First-principles data

| Compound | Symmetry | Case | Method | Remark | E(ε) − E(0) [meV/atom] |
|---|---|---|---|---|---|
| rhombohedral gallium monosulfide (GaS) | R-3m, rhombohedral | -2% strain applied along the [1-100] axis | r2SCAN | doubtful: it includes the strain energy of another functional's geometry | 3.023 |